First-principles data

Within DFT (r2SCAN), Ti3Mo2Cu5 (space group P3m1) (at 10 GPa) is found to have a change in volume of -5.728 %.
LaSnPd<sub>2</sub> (space group #123) was studied in DFT-PBE, where its lowest optical phonon at the zone centre (negative if imaginary) equals -31.61 cm⁻¹.